First-principles data

r2SCAN predicts that MgIr2Zn (C2/m) has a DOS at the Fermi level of 0.36 per eV per atom.

r2SCAN gives Sr2Rh5Zn12 (R-3m) a DOS at the Fermi level of 0.67 per eV per atom.

r2SCAN gives Sc2FeSn6 (Cmmm) a DOS at the Fermi level of 0.35 per eV per atom.

r2SCAN gives Sr2Pt3AgIn4 (P-4m2) a DOS at the Fermi level of 0.47 per eV per atom.